Compound; Case; Theory; Remark; Result
Σ5 (310)[001] symmetric tilt grain boundary in fcc Cu; pulled along its normal at 0 K with the lateral lattice held, 40-site bicrystal 3.6 Å across at its narrowest with boundaries 12 Å apart, 450 eV cutoff, strain counted from the clean bicrystal's length, tension positive; PBEsol; not fully relaxed; "normal traction at 17.25% strain 11.4 GPa; normal traction at 18% strain 12.5 GPa"
Re substituting for Mo at the Σ3 (111)[1-10] symmetric tilt grain boundary in bcc Mo; one Re atom per 0.17 nm² of boundary, pulled along its normal at 0 K with the lateral lattice held, 30-site bicrystal 4.5 Å across at its narrowest with boundaries 14 Å apart, strain counted from the clean bicrystal's length, tension positive; PBEsol; -; normal traction at 18% strain 37.7 GPa